## [Al(HO<sub>2</sub>)<sub>3</sub>(H<sub>2</sub>O)<sub>3</sub>] species in an aqueous medium, octahedral, singlet, ligand bound by 3 O, protonated at O ×3; ligand, in any protonation state: peroxide
B3LYP-D4/C-PCM with 12 explicit outer waters results
average distance from aluminum to the oxygen donor atoms of the ligand: 1.879 Å
average Al–OH₂ bond length: 1.951 Å
number of solute–H···OH₂ hydrogen bonds to the outer waters: 6
count of accepted hydrogen bonds from outer-sphere water: 5

## aqueous [Al(H3SiO4)(H2O)5]²⁺, octahedral, singlet, ligand bound by 1 O, protonated at O ×3; ligand, in any protonation state: silicate
B3LYP-D4/C-PCM with 12 explicit outer waters results
average distance from aluminum to the oxygen donor atoms of the ligand: 1.800 Å
average Al–OH₂ bond length: 1.944 Å
number of solute–H···OH₂ hydrogen bonds to the outer waters: 10
count of accepted hydrogen bonds from outer-sphere water: 3